Computed values

At the HSE06+D3 level, Pb3CdBr8 (No. 186) shows a formation energy of -0.93 eV/atom.
At the hybrid DFT (HSE06) level, CuGa2O3(OH) (No. 11) shows a computed lowest direct bandgap of 2.96 eV.
At the DFT (r2SCAN) level, Li7BiSe2 (No. 72) shows a volume per atom of 18.5 Å³/atom.
According to DFT (r2SCAN), the (211) surface of Zr2TiSi2 (No. 127) has a surface energy per unit area of 1.98 J/m^2.
According to DFT (r2SCAN), the (321) surface of PtCu3Be4 (Im-3m) has a surface energy per unit area of 1.94 J/m^2.
At the DFT (r2SCAN) level, LiCu3Co6O12 (No. 162) (remark: the magnetic order is undecided) shows a net spin moment of 0.01 Bohr magnetons per atom.
According to DFT (r2SCAN), CrB-type LaGa has a volume per atom of 28.0 Å³/atom.
At the DFT (r2SCAN) level, ThZrBe2Si2 (P-3m1) shows a mean formation energy of a set of vacancies of 2.66 eV.
At the DFT (r2SCAN) level, NiPd4Al (No. 65) shows a formation energy of -0.44 eV/atom.
At the r²SCAN+rVV10 level, In3AlSb2As2 (C2) shows a B0 of 56 GPa.
According to r²SCAN+rVV10, ZnSbSe2S (No. 164) has a net spin moment of 0.00 Bohr magnetons per atom.
At the DFT (r2SCAN) level, KSr2Hf2TiON5 (No. 129) shows a B0 of 107 GPa.
According to r²SCAN+U, Th2V2O9 (No. 64) has a formation energy of -3.24 eV/atom.
At the BEEF-vdW, on RPBE's structures level, the (001) surface of Cs2RuIr3SiAs3 (No. 1) (slab: large) shows an adsorption energy ΔE_ads of CO calculated with the BEEF-vdW functional of -0.46 eV.
According to DFT (r2SCAN), Pd6Hg2B (Fm-3m) has a net spin moment of 0.00 Bohr magnetons per atom.
At the DFT (r2SCAN) level, the (010) surface of Y5Rh4 (Pnma) shows a workfunction of 3.69 eV.